{"compound": "(111) face of bare nickel", "system": "ordered monolayer of the carboxylic acid C12H24O3 (R-COOH → RCOO* + ½ H2, R = 11-hydroxyundecyl), 2-molecule cell, 5.5 molecules/nm²", "method": "rev-vdW-DF2", "remark": "not checked against measurements; uncertain by about 0.2 μB", "change in slab spin moment due to the molecular overlayer (ferromagnetic state) [μB per molecule]": 0.2}
{"compound": "bare Co(0001)", "system": "ordered monolayer of the alcohol C18H38O (R-OH → RO* + ½ H2, R = octadecyl), 5.44 molecules per nm², 2 per cell", "method": "rev-vdW-DF2", "remark": "not checked against measurements; uncertain by about 0.2 μB", "change in slab spin moment due to the molecular overlayer (ferromagnetic state) [μB per molecule]": 0.0}